DFT results

Formula & Symmetry & Case & Theory & Remark & a$_{iso}$(⁷³Ge) [MHz] & ⁷³Ge dipolar hyperfine constant T (A∥ = a$_{iso}$ + 2T) [MHz] \\
\hline
α-quartz GeO$_{2}$ & #152 & Al-on-Ge substitution next to a Si-on-Ge substitution ($\mathrm{Al_{Ge}}$–$\mathrm{Si_{Ge}}$), charge 0, spin 1/2, about C1 symmetry, nucleus: Ge with 4 O at 1.72 to 1.75 Å, 3.96 Å from the atom with the most spin & PBEsol on HSE06 geometries & HSE06, which gave the structure, may spread the hole too far; the isotropic part lacks core polarization & 5.63 & -0.05 \\